Computed values

α-BiTaO4(010) by r²SCAN (remark: may be polar) => surface energy σ 1.56 J/m^2
orthorhombic RbW2O6(301) in Pmma, no. 51 by r²SCAN => surface energy σ 0.88 J/m^2
CsCl-type RhIn(110) by r2SCAN+rVV10 => surface energy σ 1.47 J/m^2
trigonal LaSiAsO6(11-20) in P312, no. 149 by r²SCAN => surface energy σ 1.12 J/m^2